Calculated properties

At the HSE06 level, the (001) facet of MgZr$_3$ in Pmmn (11.0 Å film) shows a vacuum work function of 3.54 eV.

According to r2SCAN, the (11$\bar{2}$0) facet of rhombohedral perovskite PrAlO$_3$ (5.3 Å film) (remark: doubtful: it includes the strain energy of another functional's geometry) has a surface energy σ of 1.22 J/m2.

At the MACE-MPA-0 (machine-learned potential) level, Mo3Cu in Pm-3n shows a G$_{VRH}$ of 97.27 GPa, an E$_{VRH}$ of 262.4 GPa, a stiffness matrix element C11 of 467.4 GPa, a stiffness matrix element C12 of 200.8 GPa, a stiffness matrix element C44 of 78.59 GPa and a highest Γ-point phonon frequency of the simulation cell of 200.9 cm^-1.

According to rVV10, a neutral vacant Sn site (next to 3 S) in ordered SnS$_{0.5}$Se$_{0.5}$ in R3m (28-atom cell, from the pure elements) has an E$_f$ of 1.02 eV.